Calculated properties

hexagonal SrRu₃Sb₃ (space group P6₃/m) by DFT (r2SCAN) => density 7.62 g cm⁻³, energy of cohesion 4.41 eV atom⁻¹, electronic DOS g(E_F) 0.657 per eV per atom
monoclinic NaReSiO₆ (space group P2/c) by DFT (r2SCAN) => density 4.54 g cm⁻³, energy of cohesion 5.66 eV atom⁻¹